DFT results

NiBaPF (No. 129) by DFT (PBEsol) → DOS near EF (about ±0.2 eV) 0.418 states/eV per atom